First-principles data

Within r2SCAN on r2SCAN+rVV10 geometries, an N atom (in a molecule with no bond to the surface; bonded to 3 C; one of 2 alike) of intact adsorbed 1,3-dimethylimidazol-2-ylidene on α-cristobalite SiO2(101) surface with 2.4 OSi(CH3)3 and 2.4 OH groups per nm² (coverage 0.61 per nm²) (remark: one of several forms of this termination) is found to have a ground-state Bader charge of N of -1.36 e, a Bader charge on core-ionised N, counting the hole's positive charge of -1.23 e and an adsorbate's uptake of Bader electrons in response to core ionisation (overstates the charge transfer) of 0.12. Within r2SCAN, a calcium–lithium defect pair (Ca_Ga–Li_i) in gallium mononitride (charge 0) is found to have a Bader charge on a single N atom at 0.2 Å from the defect centre of -1.72 e, a Bader charge on a single Ga atom at 1.9 Å from the defect centre of 1.58 e, an average Bader charge of 2 Ga atoms 2.0 Å from the defect center of 1.58 e, a Bader charge on a single N atom at 3.1 Å from the defect centre of -1.62 e, an average Bader charge of 2 N atoms 3.2 Å from the defect center of -1.66 e and an average Bader charge of 3 N atoms 3.5 Å from the defect center of -1.67 e. An N atom (in C10H30N5Ta; bonded to 2 C and Ta; one of 3 alike) of reacted Ta(NMe2)5 (split into C8H24N4Ta (on Hf and O) and C2H6N (on Hf)) on bare monoclinic-phase HfO2 (001) substrate (coverage 0.95 per nm²) was studied in r2SCAN on r2SCAN+rVV10 geometries (remark: the surface is metastable, as it has a lower form; includes a rearrangement of the slab; other products may be lower), where its ground-state Bader charge of N equals -1.23 e, its Bader charge on core-ionised N, counting the hole's positive charge equals -1.19 e, its adsorbate's uptake of Bader electrons in response to core ionisation (overstates the charge transfer) equals 0.18 and its CLS_max − CLS_min for N 1s over like atoms (initial state) equals 0.48 eV. An N atom (in C4H13HfN2O; bonded to 2 C and Hf; accepting an H bond from O; one of 2 alike) of the adsorbed product of the step O-Hf(NMe2)3* + H2O → O-Hf(NMe2)2(OH)* + HNMe2 (earlier: Hf(NMe2)4 binds at O-H and loses NMe2 as HNMe2) on hydroxyl-terminated hexagonal La2O3(0001) with a surface OH density of 10.0 nm⁻² (coverage 0.83 per nm²) was studied in r2SCAN on r2SCAN+rVV10 geometries (remark: one of several forms of this termination; the surface is metastable, as it has a lower form; the product may have lower forms; a little less sure, as it converged slowly), where its Bader charge on core-ionised N, counting the hole's positive charge equals -1.21 e and its adsorbate's uptake of Bader electrons in response to core ionisation (overstates the charge transfer) equals 0.17.